First-principles data

Compound & Symmetry & System & Theory & Remark & Result \\
\hline
BiK$_{2}$La$_{2}$Sb & Pmm2 & m/n superlattice, m = 2, n = 2 & MACE-MPA-0 (machine-learned potential) & - & atomic volume 36.4 Å³ per atom \\
cubic BaTiO3 & Pm-3m & - & GGA-PBE & doubtful & hole eff. mass (directional harmonic avg.) 1.143 m_0 \\
Bi2Se2Te & - & sheet, two layers, turned 180°, Se over Te & r²SCAN+D3(BJ) & - & lattice parameter along the a axis 4.223 Å; avg. NN distance r$_{NN}$ 2.939 Å; thickness d from the bottommost to the topmost atom 17.34 Å; centre-to-centre interlayer spacing 10.07 Å \\
TaTiW & Imma & - & PET-OMAD-S (machine-learned potential) & - & atomic volume 16.6 Å³ per atom \\
Rb2Li2SeS & Pmm2 & 3 + 3 superlattice & PET-OMat-S (machine-learned potential) & - & E$_{f}$ -1.19 eV/atom \\
GeSSe & - & two-dimensional crystal & PBEsol+D3(BJ) & doubtful: the gap is so narrow that the bands may be crossed or inverted & calculated band-gap energy 0.03 eV \\
CaLaPbSn$_{5}$ & Pmmm & m/n superlattice, m = 2, n = 2 & r²SCAN & - & DOS within ~0.4 eV of E$_{F}$ 0.429 states/eV per atom \\
CuIrMoNi & Pmmm & - & LDA & - & DOS within ~0.4 eV of E$_{F}$ 1.067 states/eV per atom \\
CuPdSn$_{2}$ & Pmma & - & PET-MAD-S 1.6 (machine-learned potential) & - & E$_{f}$ -0.21 eV/atom \\
Ni$_{2}$RhRu & P3m1 & - & GGA-PBE & - & magnetic moment 0.14 Bohr magnetons per atom \\
AlInMnNi & P4/mmm & m/n superlattice, m = 4, n = 4 & PET-OMat-S (machine-learned potential) & - & E$_{f}$ -0.19 eV/atom \\
Al2LaSbO6 & P4/mmm & 1 + 1 superlattice & PBEsol+D3(BJ) & - & VRH shear modulus G 136.9 GPa; VRH-averaged elastic modulus E 339.2 GPa; ν$_{H}$ 0.239; longitudinal wave speed c$_{L}$ in a polycrystal 7.763 km s⁻¹; v$_{t}$ (polycrystal) 4.548 km s⁻¹; Θ$_{D}$ (elastic) 690.0 K \\
AlNa$_{6}$SnZn & Cm & m/n superlattice, m = 1, n = 1 & r²SCAN & doubtful: it includes the strain energy of another functional's geometry & E$_{f}$ -0.07 eV/atom \\
PtSSe & - & two-dimensional crystal, bilayer, 0° twist, Se atop Se & GGA-PBE & doubtful & VBM depth below vacuum 5.69 eV \\
lead(II) bromide & - & two-dimensional crystal & r²SCAN & - & E$_{vac}$ − E$_{CBM}$ 4.06 eV \\
Nb2TiMoN4 & P-3m1 & 1 + 1 superlattice & GGA-PBE & - & DOS within ~0.4 eV of E$_{F}$ 0.485 states/eV per atom \\
NbSSe & R3m & - & LDA & - & DOS within ~0.4 eV of E$_{F}$ 0.696 states/eV per atom \\
CuO$_{2}$Sr$_{2}$Te & P4/mmm & - & GGA-PBE & - & DOS within ~0.4 eV of E$_{F}$ 0.269 states/eV per atom \\
Mg2CdAsP & Pmm2 & 3 + 3 superlattice & GGA-PBEsol & - & atomic volume 20.3 Å³ per atom \\
FeMnSi$_{4}$W$_{2}$ & Pmm2 & m/n superlattice, m = 1, n = 1 & RPBE & - & DOS within ~0.4 eV of E$_{F}$ 0.622 states/eV per atom; spin polarization near the Fermi level -0.02 %; largest single-site spin moment (m$_{max}$) 1.234 μB \\
tin disulfide & - & two-dimensional crystal, bilayer, 0° twist, S over deeper-lying S & PBE+D3(BJ) & - & calculated minimum direct energy gap 1.733 eV \\
CuCoNiGe2 & Pm & 2 + 2 superlattice & GGA-PBE & - & E$_{f}$ -0.19 eV/atom \\
InTe & - & sheet, two layers, turned 180°, Te over Te & PBE+D3(BJ) & - & E$_{vac}$ − E$_{CBM}$ 3.95 eV \\
PtTe & - & sheet, two layers, turned 180°, Te over Pt & rev-vdW-DF2 & - & calculated band-gap energy 0.00 eV \\